compound & symmetry & case & functional & remark & IP (HSE06, most stable facet) [eV] & EA (HSE06) [eV] \\
\hline
LuAlTeS$_{2}$ (0001) & P$\bar{3}$m1 & - & HSE06, as a correction to r2SCAN+rVV10 & about 2.3 eV more on a face of like energy & 5.48 & 2.91 \\
HgZnGeS$_{4}$ (101) & I$\bar{4}$ & - & HSE06, as a correction to r2SCAN+rVV10 & - & 7.04 & 4.12 \\
BaSn2O5 & Cmcm & (010) surface & HSE06, as a correction to r2SCAN & - & 4.46 & 1.38 \\
Mg$_{2}$ZnTe$_{3}$ (magnesium zinc telluride) & Cc & (010)-oriented surface & HSE06, as a correction to r2SCAN+rVV10 & - & 6.16 & 3.23 \\